We ran PET-MAD-S 1.6 (machine-learned potential) on the (010) surface of IrMoO5 (space group Amm2) (7.9 Å film) and found that its specific surface energy is 0.68 J/m².
When the CoWP(001) surface (space group Pnma, orthorhombic) (10.0 Å thin film) is calculated with PET-OMat-S (machine-learned potential), the specific surface energy is 2.32 J/m².
When the GaAlN₂(112̄0) surface (space group P3m1, trigonal) (7.8 Å thin film) is calculated with PET-MAD-S 1.6 (machine-learned potential), the specific surface energy is 2.19 J/m².
We ran DFT-PBEsol on the (0001) surface of hcp Ni (space group P63/mmc) (10.0 Å film) and found that its specific surface energy is 2.21 J/m². In experiments on Ni (Fm-3m), the mean surface energy is 2.385 J/m² (high temperature, printed temperature unit doubtful).
We ran DFT-PBEsol on the (110) surface of rock-salt ScBi (space group Fm-3m) (6.3 Å film) and found that its specific surface energy is 1.10 J/m².
When the γ′-TaCo₃(111) surface (8.4 Å thin film) is calculated with PET-MAD-S 1.6 (machine-learned potential), the specific surface energy is 3.06 J/m².
We ran DFT-PBEsol on the (111) surface of Au (space group Fm-3m) (21.2 Å film) and found that its specific surface energy is 0.98 J/m². As measured, Au (Fm-3m) has a mean surface energy of 1.35 J/m².
We ran DFT-PBE on the Au₃Bi(100) surface (space group Pmmn, orthorhombic) (4.6 Å thin film) and found that its specific surface energy is 0.67 J/m².